Computed values

At the DFT-HSE06 level, double hexagonal close-packed lanthanum shows a local spin moment on La of 0.00 μ_B.
At the LAK level, tetragonal La5 Si3 (I4/mcm) shows a local spin moment on La of 0.39 μ_B.
According to DFT-r2SCAN, C15 LaRu2 (Fd-3m) has a local spin moment on La of 0.02 μ_B and a local spin moment on Ru of 0.58 μ_B.